Simulation summary

wurtzite-structure CdSe (P6₃mc) with an Al concentration of 1.1×10²¹ cm⁻³, i.e. 6.25% of the Cd replaced, periodically repeated neutral impurity, at the pure host's r2SCAN+rVV10 lattice constants, SOC not included
functional: LAK on r²SCAN geometries
remark: the same calculation in HSE06 missed its lab check
rigid-band blue shift of the absorption edge of the undoped host at the same electron density: 1.501 eV
optical mass for the same number of electrons added to the frozen bands of the undoped host: 0.471 m₀
unscreened free-carrier plasma energy from rigid filling of the undoped host's conduction bands to the same electron concentration: 1.79 eV

Al2O3 (R-3c), cleavage on the (10-14) plane, corundum-type structure, a cut that shares one atomic plane's atoms between the two sides, with O outermost on both sides
functional: r2SCAN
P-wave modulus perpendicular to the plane: 486 GPa